Calculated properties

| crystal | system | functional | remark | result |
|---|---|---|---|---|
| reaction Ir(MeCp)(chd)* + H* → Ir(chd)* + MeCpH* on Ir(211) | MeCpH: 1-methylcyclopentadiene, chd: 1,3-cyclohexadiene | rev-vdW-DF2 | the saddle is only one stage's, and another may be higher; DFT didn't follow the whole path | r(Ir···C) of the scissile bond in the transition structure 2.14 Å; C–H distance in the transition state, forming bond 1.48 Å; imaginary frequency of the transition state (magnitude, rigid slab) 745 cm^-1; Bader charge on the adsorbate in the transition state (net) 0.10 e; ZPE correction to Ea,fwd 0.04 eV |
| the aqueous cleavage of the W-O bond of WO2(OH)-OWO2OH (a cluster model of WO3) by HO2⁻ (keeping its O-O bond) | 3 further explicit waters, etchant at 1 mol/L, a path on which the metal first binds the new group | ωB97M-V/C-PCM//B3LYP-D4 | this method missed its lab check; rough, as its top isn't a saddle; the metal has fewer neighbors than in many solids, so may react far more easily than its film; the metal may hold too few waters; ωB97M-V's barriers on metals are below measured ones; forms with a further bridge, which can be much lower, were left out | Gibbs energy of activation at 25 °C taken as the largest increase from the reactants or any preceding minimum 30.2 kJ/mol; log10 of the reaction rate per bond in 1/s from the Eyring equation at 25 °C with 1 M etchant 7.5 |
| reaction Rh(Cp)* + O* → Rh(cyclo[CCHCHCHCH])* + OH* on Rh(111) | - | harmonic transition-state theory on rev-vdW-DF2 | this method missed its lab check on barriers | log10 of the forward rate constant in site⁻¹ s⁻¹ at 200 °C and unit coverages -2.7; log10 of the forward rate constant in site⁻¹ s⁻¹ at 300 °C and unit coverages -0.1; log10 of the forward rate constant in site⁻¹ s⁻¹ at 400 °C and unit coverages 1.8; log10 of the reverse rate constant in s⁻¹ at 300 °C, per site at unit coverages 2.2 |
| amorphous Ga2O3 | nearest metal to an H on metal at an O vacancy holding two H (charge 0) | r²SCAN ΔSCF | not checked against measurements; a learned potential made the glass | avg. ΔBE(Ga 2p) (8 Ga sites, vs. mean Ga BE of the defect-free film) 0.07 eV; min. ΔBE(Ga 2p) (8 Ga sites, vs. mean Ga BE of the defect-free film) -0.40 eV; shift in Ga 2p core-electron binding energy (ΔCEBE) from the Ga average of the film without defects, maximum of 8 gallium sites 0.60 eV; 1σ of the Ga 2p CLS (N = 8 sites with Ga as that atom) 0.32 eV |
| otherwise H-covered Si(001)-2×1 | reaction SiH2CH3* → SiH* + CH4(g) (elimination from an adsorbed fragment; the group's CH3 leaves with one of its own H atoms) at the two atoms of one dimer (Ge-SiH2CH3 and Ge-H), 2.36 nm² cell | r²SCAN+rVV10 | not checked against measurements | reaction energy to the separated products 1.79 eV; energy of reaction to the adsorbed products (desorption not included) 1.67 eV; desorption energy of the gas-phase product 0.12 eV |
| amorphous indium gallium zinc oxide with an atomic ratio of In:Ga:Zn = 1:2:1 | Ga atom (bonded to 4 O; to 5 O without the defect; 2.61 Å from the defect) at interstitial H (charge -1; as a hydroxyl; nearest metals Ga at 2.5 Å, Ga at 2.6 Å, Ga at 2.6 Å, In at 2.7 Å and Ga at 3.4 Å) | DFT (r2SCAN) | not checked against measurements; a learned potential made the glass; metals trap two of the electrons, and in HSE06 such forms are almost never as stable as charge +1; includes a lasting rearrangement of the glass; without the cell's charged background, about 0.2 eV higher per unit of positive charge; with the core hole its sign may differ | Ga 1s binding energy shift in the initial-state approximation, relative to the Ga mean in the pristine film -0.14 eV; defect-induced initial-state shift in the Ga 1s binding energy of the same atom 0.16 eV |
| gas-phase dissociative electron attachment e⁻ + Ru(EtCp)Et(CO) → Ru(EtCp)Et⁻ + CO | - | ωB97M-V//ωB97X-D3(BJ) | not checked against measurements; far from the other functionals | thermochemical threshold at 0 K 1.62 eV |
| bare (111)-oriented Cu2O surface | ordered monolayer of the phosphonic acid C10H6F17O3P (R-PO(OH)2 → RPO3H* + H*, R = 1H,1H,2H,2H-perfluorodecyl, H* on a surface anion), 3.23 molecules per square nanometre, with 1 in the computational cell | rev-vdW-DF2 | this kind of calculation missed its lab check; such changes were mostly too negative; a non-stoichiometric surface may be more stable; includes a rearrangement of the surface | WF shift vs. uncoated substrate (flat-band vacuum-level step) 0.26 eV |
| alpha-TeO2 | C_i center | DFT (r2SCAN) | this charge state isn't settled | net atomic charge of C from Bader analysis, defect charge state +4 2.31 e; net atomic charge of C from Bader analysis, defect charge state +2 2.35 e; net atomic charge of C from Bader analysis, defect charge state 0 0.59 e; net atomic charge of C from Bader analysis, defect charge state -1 0.10 e; net atomic charge of C from Bader analysis, defect charge state -2 -0.39 e |
| Cl-covered Si(001)-2×1, strained by −1.5% in its plane | reaction C (second layer) + Si (top layer) → C (top layer) + Si (second layer) (direct exchange between the top two layers; the two bonded atoms swap places directly, with no adatom or vacancy to help), 2.29 nm² cell | r²SCAN+rVV10 | not checked against measurements | reaction barrier 3.45 eV; Ea,rev (from an intermediate) 2.13 eV |
| amorphous SiO2 surface with an OH density of 4.1 nm⁻² | reaction [C2H5O]* + MoF6 → F* + [C2H5O]MoF5 at a full inhibitor layer of ethanol (bound by EtOH + OH* → C2H5O* + H2O; 3.4 per nm²), less one molecule per cell,, surface cell area 1.45 nm², p = 10 Pa | transition-state theory on HSE06-D3(BJ)//r²SCAN+rVV10 | not checked against measurements; one patch of a glass that a learned potential made; the slab has a lower form; with estimated vibrations | log k (base 10, k in s⁻¹) for the surface reaction from the adsorbed state at 400 °C 0.6 |
| wurtzite-structure GaN with 16.7% of its cation sites occupied by Sc | (0001) film, -1% epitaxial strain, one Ga40Sc8N48 SQS supercell | r²SCAN+rVV10 | - | Q_Bader(Ga), mean 1.66 e; Q_Bader(Sc), mean 1.89 e; Q_Bader(N), mean -1.70 e |
| Al(C2H5)(EtCp) adsorbed on Al/Ir-terminated IrAl(110) | - | r²SCAN+rVV10//rev-vdW-DF2 | the same calculation in rev-vdW-DF2 missed its lab check | formation energy relative to Al(s), CH4(g) and H2(g) 5.68 eV |
| otherwise hydrogen-terminated Si(110) surface | band of the Ge-H stretch of GeH bonded to Ge and two Si (one mode per cell) at the reacting site before the step Cl* + H* → HCl(g) (at two bonded surface atoms (Ge-Cl and Ge-H)), A_cell = 1.3 nm² | rev-vdW-DF2 | - | mean bond length ⟨r⟩ of the stretching bonds 1.552 Å |
| CsCl-type RuAl | P_Al center | DFT (r2SCAN) | not checked against measurements | V_rel -3.0 Å³; slope of the defect formation energy versus biaxial strain in the (001) plane (tensile positive) 45 meV/%; formation energy change per unit tensile strain under [100] uniaxial stress 15 meV/% |
| transition state of the gas-phase protolysis Si(CH3)3(N(CH3)2) + HCOOH → Si(CH3)3(OCHO) + HN(CH3)2 | singlet pathway | ωB97X-D3(BJ) | - | magnitude of ν_imag 101 cm^-1; Hirshfeld fragment charge (first reactant) 0.17 e |